According to r²SCAN+rVV10, MoNi3As3 (Pmmn) (remark: the magnetic order is undecided) has a largest atomic moment of 0.54 μB, a magnetisation of 0.00 T, a size of the spin polarisation at Fermi level of 0.00 % and a lead of parallel spins over the best other order of -2 meV per magnetic atom.
Experiment gives LiBO2 (monoclinic, P21/c) a formation enthalpy of -1019.2 kJ/mol (298 K). According to the RPA on formation and cohesion (on r²SCAN's orbitals), γ-LiBO2 has a formation energy by the RPA of -2.61 eV per atom and a cohesive energy by the RPA of 5.59 eV per atom.
At the hybrid DFT (HSE06) level, MgNb2N4 (Fd-3m) shows a calculated least direct gap of 0.86 eV.
According to r²SCAN+rVV10, Ag2MgSnTe4 (I-42m) has a volume of 33 Å³ per atom.
According to PBEsol+DMFT at 600 K with U = 9.3 eV and a fixed double counting, paramagnetic, Cu3MgAl2O6 (C2/m) (u: 9.3, double counting: fixed, bands: pbesol, kelvin: 600) has a paramagnet's gap by DMFT of 0.0 eV, a mass enhancement by DMFT of 1.57, an electronic heat capacity coefficient γ by DMFT, per formula unit of 26.5 mJ/(mol K²), a paramagnet's largest lasting local moment along one axis by DMFT of 0.21 μB and a largest instantaneous local moment along one axis by DMFT of 0.65 μB.
At the DFT (r2SCAN) level, Ga6AlAs7 (R3m) shows a magnetic moment of 0.0 μB per atom.
According to r²SCAN+U, V2MoO4 (P4122) has a volume of 12 Å³ per atom.
At the DFT (r2SCAN) level, Li3Be2(PO4)F4 (I-4) shows a bulk modulus of 60 GPa.
According to DFT (r2SCAN), TaRuAs (Pnma) has a shear modulus of 90 GPa and a Young's modulus of 242 GPa.
At the r²SCAN+rVV10 level, ScAlNb2Te6 (P-1) shows a density of 5.94 g/cm³, an energy above competing phases of 116 meV/atom, a cohesive energy of 4.32 eV/atom and a states at Fermi level of 0.09 per eV per atom.
According to r²SCAN+D4, the (021) surface of S (Pnnm) has a surface energy of 0.1 J/m².
According to r²SCAN+rVV10, Na2MgSc2Te5(01-13) surface (P3m1) has a surface energy of 0.6 J/m².